Simulation summary

Crystal	Space group	Case	observed	Theory	Remark	Calculated band gap [eV]
HfZr3Se8	P-3m1	-0.8% biaxial strain in the (0001) plane	-	optB86b-vdW	doubtful: the gap is so narrow that the bands may be crossed or inverted	0.02
HfTa3Al2C2	P3m1, no. 156	-	-	r2SCAN meta-GGA	-	0.00
Cs2LiBiBr6	Fm-3m, no. 225	-	-	DFT (PBE)	-	2.88
MgZnGe2O6	Cm, no. 8	-	-	revPBE	-	1.97
wurtzite AlN	P63mc	at 3 GPa	AlN (wurtzite, P63mc) at ambient pressure: band gap 6.2 eV (300 K, direct)	GW (G₀W₀@PBEsol)	-	5.74
CuAlO2	I4mm, no. 107	under an applied pressure of 8 GPa	-	rVV10+SOC	-	0.00
Cu2WS4	-	isolated sheet	-	HSE06 hybrid DFT	-	2.57
RhNiAl2	P4/mmm, no. 123	biaxially strained by -1.2% in the (001) plane	-	DFT (PBEsol)	-	0.00
KSnO3	P4mm, no. 99	strained +3.6% in shear between [100] and [001]	-	DFT (PBEsol)	-	0.00
HfZr2TiSe8	P2/m, no. 10	+1% (100) biaxial strain, out-of-plane dimension fixed	-	r2SCAN+D3(BJ)	-	0.35
Sn2SSe	-	isolated sheet, in the unit cell of Ge2SSe	-	PBE0@PBE	-	2.18
NiCuMg	P3m1, no. 156	-	-	DFT-LDA	-	0.00